Calculated properties

the aqueous equilibrium [Mn(H2O)6]²⁺ + C3H4N2 ⇌ [Mn(C3H4N2)(H2O)5]²⁺ + H2O, ligand, in any protonation state: imidazole / LC-ωPBE-D3(BJ)/SMD//B3LYP-D4 with no outer waters (remark: the same calculation in ωB97M-V/SMD missed its lab check; the method's mean absolute error on like measurements is 8.8 log units) / log K for binding at 25 °C: 2.9
the aqueous equilibrium [Ag(H2O)5]⁺ + C3H2O4²⁻ ⇌ [Ag(C3H2O4)(H2O)2]⁻ + 3 H2O, ligand, in any protonation state: malonate / LC-ωPBE-D3(BJ)/SMD//B3LYP-D4 with no outer waters (remark: the same calculation in ωB97M-V/SMD missed its lab check; the method's mean absolute error on like measurements is 8.8 log units; a structure keeps a stray imaginary mode) / log K for binding at 25 °C: 7.7
the aqueous equilibrium [Cu(H2O)4]⁺ + CH4N2S ⇌ [Cu(CH4N2S)(H2O)3]⁺ + H2O, ligand, in any protonation state: thiourea / r2SCAN-D4/SMD//B3LYP-D4 with 12 explicit outer waters (remark: the same calculation in ωB97M-V/SMD missed its lab check; the method's mean absolute error on like measurements is 1.9 log units; a structure keeps a stray imaginary mode) / log K for binding at 25 °C: 10.1
reaction of [Ga(H$_2$PO$_4$)(H$_2$O)$_5$]²⁺ with H$_2$PO$_4$⁻ in water to give [Ga(H$_2$PO$_4$)$_2$(H$_2$O)$_4$]⁺ and H$_2$O, ligand, in any protonation state: phosphate / ωB97M-V/C-PCM//B3LYP-D4 with no outer waters (remark: the same calculation in ωB97M-V/SMD missed its lab check) / log K for binding at 25 °C: 17.0
the aqueous equilibrium [Fe(H2O)6]³⁺ + C3H5O3⁻ ⇌ [Fe(C3H5O3)(H2O)4]²⁺ + 2 H2O, ligand, in any protonation state: L-lactate / PBE0-D3(BJ)/SMD//B3LYP-D4 with 12 explicit outer waters (remark: the same calculation in ωB97M-V/SMD missed its lab check; the method's mean absolute error on like measurements is 2.2 log units) / log K for binding at 25 °C: 3.7
the aqueous equilibrium [Ru(H2O)6]³⁺ + C6H8N3O2⁻ ⇌ [Ru(C6H8N3O2)(H2O)3]²⁺ + 3 H2O, ligand, in any protonation state: L-histidinate / PBE0-D3(BJ)/SMD//B3LYP-D4 with 12 explicit outer waters (remark: the same calculation in ωB97M-V/SMD missed its lab check; the method's mean absolute error on like measurements is 2.2 log units) / log K for binding at 25 °C: 27.6
complex formation equilibrium NH$_3$ + [Pb(NH$_3$)$_4$(H$_2$O)]²⁺ ⇌ [Pb(NH$_3$)$_5$]²⁺ + H$_2$O in aqueous medium / ωB97M-V/SMD//B3LYP-D4 with 12 explicit outer waters (remark: this method missed its lab check; the method's mean absolute error on like measurements is 1.8 log units) / log K for binding at 25 °C: 1.2 / standard free energy of reaction (ΔG°_r, 25 °C): -7.0 kJ mol⁻¹
the aqueous equilibrium [Zn(H2O)6]²⁺ + C2H6O7P2²⁻ ⇌ [Zn(C2H6O7P2)(H2O)4] + 2 H2O, ligand, in any protonation state: 1-hydroxyethane-1,1-diphosphonate / LC-ωPBE-D3(BJ)/SMD//B3LYP-D4 with no outer waters (remark: the same calculation in ωB97M-V/SMD missed its lab check; the method's mean absolute error on like measurements is 8.8 log units) / log K for binding at 25 °C: 12.9
aqueous equilibrium [Au(H2O)2]⁺ + SO4²⁻ ⇌ [Au(SO4)(H2O)]⁻ + H2O, ligand, in any protonation state: sulfate / ωB97M-V/SMD//B3LYP-D4 with 12 explicit outer waters (remark: this method missed its lab check; the method's mean absolute error on like measurements is 1.8 log units) / log K for binding at 25 °C: 3.9 / standard free energy of reaction (ΔG°_r, 25 °C): -22.5 kJ mol⁻¹
complex formation equilibrium C$_3$H$_4$N$_2$ + [Co(H$_2$O)$_6$]²⁺ ⇌ [Co(C$_3$H$_4$N$_2$)(H$_2$O)$_5$]²⁺ + H$_2$O in aqueous medium, ligand, in any protonation state: pyrazole / LC-ωPBE-D3(BJ)/SMD//B3LYP-D4 with no outer waters (remark: the same calculation in ωB97M-V/SMD missed its lab check; the method's mean absolute error on like measurements is 8.8 log units) / log K for binding at 25 °C: 3.6
the aqueous equilibrium [Ga(H2O)6]³⁺ + C3H4N2 ⇌ [Ga(C3H4N2)(H2O)5]³⁺ + H2O, ligand, in any protonation state: imidazole / LC-ωPBE-D3(BJ)/SMD//B3LYP-D4 with no outer waters (remark: the same calculation in ωB97M-V/SMD missed its lab check; the method's mean absolute error on like measurements is 8.8 log units) / log K for binding at 25 °C: 7.5
complex formation equilibrium NH$_3$ + [Fe(NH$_3$)$_4$(H$_2$O)$_2$]²⁺ ⇌ [Fe(NH$_3$)$_5$(H$_2$O)]²⁺ + H$_2$O in aqueous medium / LC-ωPBE-D3(BJ)/SMD//B3LYP-D4 with no outer waters (remark: the same calculation in ωB97M-V/SMD missed its lab check; the method's mean absolute error on like measurements is 8.8 log units; a species may have a lower form) / log K for binding at 25 °C: 2.7